First-principles data

wurtzite AlN in P63mc, Li on Al's site next to Y on Al's site, charge -2 | r²SCAN | atoms-in-molecules (AIM) charge of one aluminum atom 3.6 Å from the defect's center: 2.39 e | q_Bader(Al) averaged over 2 atoms 4.0 Å from the defect center: 2.40 e | q_Bader(Al) averaged over 2 atoms 4.2 Å from the defect center: 2.39 e
HfB2 in P6/mmm, Al migration by the vacancy mechanism, on Hf's site, paired with a vacancy of Hf | r²SCAN | net atomic charge of Al from Bader analysis, lowest-energy state: 2.35 e | magnetic moment of the aluminum atom in the minimum-energy configuration: 0 μ_B | defect-induced volume change upon relaxation, lowest-energy state: -6.7 Å³ | shortest Al–B interatomic distance in the most stable configuration: 2.39 Å
clean α-Al2O3(0001) surface, surface Al atom (bonded to 3 O, and to F of the adsorbate; 0.3 Å above the adsorbate-free surface's top heavy atom; Al-O 1.71 to 1.74 Å, Al-adsorbate F 1.78 Å) beside intact adsorbed SF4, surface coverage 0.73 nm⁻² | r2SCAN on r2SCAN+rVV10 geometries (remark: partly dissociated, with a bond stretched by over 18%; at best metastable, as a reacted form is lower) | Bader effective charge of aluminum in the ground state: 2.48 e | Bader charge on core-ionised Al, counting the hole's positive charge: 2.99 e